Compound & Symmetry & System & Method & Result \\
\hline
SnTa & P4/m, no. 83 & - & r²SCAN & net magnetization 0.0 μB/atom \\
PdGaS3 & Pbam & - & r2SCAN+rVV10 & volume 21 Å^3/atom \\
PdCoGe & Pnma, no. 62 & double counting: fixed, bands: r2scan, kelvin: 600 & r2SCAN+DMFT at 600 K with a fixed double counting, paramagnetic & DMFT-calculated electronic gap of the paramagnet 0.0 eV; ratio of the DMFT effective mass to the band mass 1.46; γ per formula unit (DMFT) 8.6 mJ/(mol K²); DMFT long-time local moment along one axis in the paramagnetic state, maximum over sites 0.27 Bohr magnetons; maximum root-mean-square z component of the instantaneous local moment in DMFT 1.39 Bohr magnetons \\
WMg2Se4 & P-4m2, no. 115 & - & r2SCAN+rVV10 & net magnetization 0.0 μB/atom \\
PdFe2Mn & Immm, no. 71 & - & r²SCAN & volume 14 Å^3/atom \\
Sn4CrTi2 & C2/m, no. 12 & - & r²SCAN & enthalpy of formation -0.1 eV per atom \\
GaTi5BaN2 & P-1, no. 2 & - & r²SCAN & enthalpy of formation -1.0 eV per atom \\
Cr5NaC9Se8 & C2/m, no. 12 & - & LDA & ρ_calc 4.65 g cm⁻³; energy relative to competing phases 87 meV per atom; DOS at EF 0.06 per eV per atom \\
CuCrTiO4 & C2/m & - & r2SCAN+U & enthalpy of formation -2.4 eV per atom \\
HfCo2Bi & P63/mmc & - & r2SCAN+rVV10 & volume 17 Å^3/atom \\
SnInSiSb & Pc, no. 7 & - & r2SCAN+rVV10 & net magnetization 0.0 μB/atom \\
lambda-Fe2W & - & - & r²SCAN & net magnetization 1.7 μB/atom \\
MnW3C4 & P-6m2, no. 187 & - & GGA-PBEsol & compression modulus 388 GPa \\
V2NbO6 & P-1, no. 2 & - & r2SCAN+U & ρ_calc 4.34 g cm⁻³; energy relative to competing phases 14 meV per atom \\
Ru3Ba2O9 & I23, no. 197 & - & r2SCAN+Gutzwiller & Gutzwiller mass enhancement m*/m 1.09; RMS local magnetic moment along one axis on the most magnetic site (Gutzwiller approximation) 1.62 Bohr magnetons \\
Au4SrS3 & Ibam, no. 72 & - & r²SCAN & volume 23 Å^3/atom \\
Sc2Si5Sb3 & P-1, no. 2 & - & r2SCAN+rVV10 & net magnetization 0.0 μB/atom \\
Zn3BN3 & Pnma, no. 62 & - & r²SCAN & enthalpy of formation -0.4 eV per atom \\
iridium monoboride (IrB) & P-6m2, no. 187 & - & r²SCAN & ρ_calc 15.67 g cm⁻³; energy relative to competing phases 46 meV per atom; cohesive energy Ec 6.87 eV per atom; DOS at EF 0.41 per eV per atom \\
chondrodite Mg5Si2O8F2 & - & - & HSE & calculated band gap 7.0 eV \\
FeSi3P5 & P1, no. 1 & - & r2SCAN+rVV10 & volume 16 Å^3/atom \\
Ga2ZnSb2Te & Imm2, no. 44 & - & HSE06 with spin-orbit coupling & calculated band gap 0.9 eV \\
V3MnB8 & P6/mmm & double counting: fixed, bands: r2scan, kelvin: 600 & r2SCAN+DMFT at 600 K with a fixed double counting & magnetic-ion contribution to the states at the poorer edge of the DMFT gap (0 if there is no gap or a wide band sets it) 0.00 % \\
VFe3SeS3 & Cc, no. 9 & - & r2SCAN+D4 & enthalpy of formation -0.6 eV per atom \\